| Formula | Space group | Case | Method | Remark | Specific surface energy [J m⁻²] | experimental value |
|---|---|---|---|---|---|---|
| Ru2PtNi | P4mm | (110) surface, 9.5 Å film | WC | doubtful: it includes the strain energy of another functional's geometry | 2.85 | - |
| ordered Mg₀.₄Zn₀.₆Te | R3m | (010) face, slab thickness = 8.7 Å | PBE+U | doubtful: it includes the strain energy of another functional's geometry | 0.24 | - |
| InTaO₂S₂ | Cmmm | (100) face, slab thickness = 10.1 Å | SevenNet-l3i5 (machine-learned potential) | - | 0.81 | - |
| WAs | P63mc | (10-10) surface, 7.9 Å film | LDA | doubtful: it includes the strain energy of another functional's geometry | 0.02 | - |
| SrPbCuO₃ | Imm2 | (100) face, slab thickness = 7.0 Å | MACE-MPA-0 (machine-learned potential) | - | 0.46 | - |
| alumina (Al₂O₃) | P3₁21 | (0001) face, slab thickness = 11.0 Å | r2SCAN | doubtful: it includes the strain energy of another functional's geometry | 1.60 | Al2O3 (phase not stated): mean surface energy 0.905 J/m² (polycrystal) |
| Ga | Cmce | (010) surface, 3.9 Å film | r2SCAN+D3(BJ) | doubtful: it includes the strain energy of another functional's geometry | 0.85 | Ga (Cmce): mean surface energy 0.767 J/m² (283 to 293 K) |
| ordered Sc₀.₆Al₀.₄N | C2/m | (100) face, slab thickness = 4.4 Å | MACE-MPA-0 (machine-learned potential) | - | 2.66 | - |
| HfNi₂Si₂ | I4/mmm | (100) face, slab thickness = 3.7 Å | PET-OMAD-S (machine-learned potential) | - | 2.17 | - |
| face-centered cubic palladium | - | (001) face, slab thickness = 3.9 Å | PET-OMAD-S (machine-learned potential) | - | 1.77 | Pd (fcc, Fm-3m): mean surface energy 2.1 J/m² |
| CoAl7 | P2/m | (110) surface, 12.1 Å film | PBEsol | - | 0.91 | - |
| fcc iron | Fm3̄m | (001) face, slab thickness = 3.5 Å | MACE-MPA-0 (machine-learned potential) | not the ground state | 2.15 | Fe (γ, Fm-3m): mean surface energy 2.15 J/m² (high temperature, printed temperature unit doubtful) |
| BaMg₂P₂ | P3̄m1 | (112̄0) face, slab thickness = 6.6 Å | PBE | - | 0.75 | - |
| wurtzite MgO | P63mc | (10-10) surface, 5.7 Å film | r2SCAN | doubtful: it includes the strain energy of another functional's geometry | 1.45 | MgO (phase not stated): surface energy 1.2 J/m² (single crystal, 77 K, approximate mean effective surface energy to initiate cleavage, pre-cracked and tested at -196 C, double-cantilever beam cleavage) |
| ordered Ga₀.₇₅Al₀.₂₅As | P3m1 | (112̄0) face, slab thickness = 6.0 Å | r2SCAN | - | 0.72 | - |
| TiMoC2 | R-3m | (11-20) surface, 7.6 Å film | LDA | doubtful: it includes the strain energy of another functional's geometry | 3.50 | - |
| ZrTiO4 | Pmma | (100) surface, 5.8 Å film | MACE-MPA-0 (machine-learned potential) | - | 0.63 | - |
| VTaO₄ | Cmmm | (010) face, slab thickness = 6.7 Å | MACE-MPA-0 (machine-learned potential) | - | 0.45 | - |
| PdAuSn₂ | P3̄m1 | (112̄0) face, slab thickness = 4.2 Å | PET-MAD-S 1.6 (machine-learned potential) | - | 0.70 | - |
| ordered Hg₀.₈Zn₀.₂Te | I4̄m2 | (100) face, slab thickness = 4.6 Å | MACE-MPA-0+D3(BJ) (machine-learned potential) | - | 0.26 | - |
| ordered Sc₀.₈Al₀.₂N | C2/m | (100) face, slab thickness = 13.6 Å | SevenNet-0+D3(BJ) (machine-learned potential) | - | 3.62 | - |
| pilsenite (Bi₄Te₃) | - | (112̄0) face, slab thickness = 4.4 Å | PBE+D3(BJ) | doubtful: it includes the strain energy of another functional's geometry | 0.47 | - |
| zinc-blende indium phosphide | - | (110) face, slab thickness = 12.4 Å | PET-MAD-S 1.6+D3(BJ) (machine-learned potential) | - | 0.86 | surface energy 0.86 J/m² (single crystal, (110) face, indentation bend fracture) |
| ordered PtGe₀.₅Si₀.₅ | Pmn2₁ | (100) face, slab thickness = 5.4 Å | SevenNet-0 (machine-learned potential) | - | 0.92 | - |